DFT results

HISS gives an O-vacancy–2F complex near the interface of an orthorhombic Hf0.5Zr0.5O2(100) layer on amorphous Al2O3 (0.0 angstroms inside the Al2O3 (amorphous) from interface 1) (remark: one site in one model; a lower structure may be missing; not checked against measurements) a binding energy (positive if bound) relative to 2 free F atoms (Fermi level at mid-gap of orthorhombic Hf0.5Zr0.5O2) of 8.31 eV.
HISS predicts that O vacancy decorated with 2 F atoms near the amorphous La2O3/amorphous HfO2 interface (0.5 angstroms inside the HfO2 (amorphous) from interface 1) (remark: one site in one model; includes a wider rearrangement of the stack; not checked against measurements) has a binding energy of 2 F relative to free atoms (positive = bound), in charge state 0 before and after of 13.47 eV and a total detachment energy of 2 F to free atoms, Fermi level at the conduction band edge of amorphous La2O3 of 12.66 eV.
HISS predicts that a missing nitrogen atom with 2 added fluorine atoms near the Al0.25Ga0.75N(0001)/Al2O3 interface (in the Al0.25Ga0.75N, 1.5 Å away from interface 1 with Al2O3, gallium face (0001)) (remark: one site in one model; not checked against measurements) has a binding energy of 2 F relative to free atoms (positive = bound), in charge state -1 before and after of 10.29 eV and an energy to remove 2 F atoms to the free-atom limit, Fermi level at the bottom of the Al0.25Ga0.75N conduction band of 10.29 eV.
r2SCAN meta-GGA gives an ordinary As-As bond with 2 additional fluorine atoms close to the interface between an Al2O3 overlayer and As-terminated In0.5Ga0.5As(001) (depth 1.2 Å in In0.5Ga0.5As from interface 2, between its lower As-terminated (001) face and Al2O3) (remark: one site in one model; a lower state of another sort isn't counted; the passivant doesn't stay bonded at the defect; includes a wider rearrangement of the stack; not checked against measurements) an energy released on binding 2 free F atoms, E_F = E_VBM of In0.5Ga0.5As of 9.47 eV, an energy released on binding 2 free F atoms, E_F at mid-gap of In0.5Ga0.5As of 9.56 eV and an energy to remove 2 F atoms to the free-atom limit, Fermi level at the bottom of the In0.5Ga0.5As conduction band of 9.70 eV.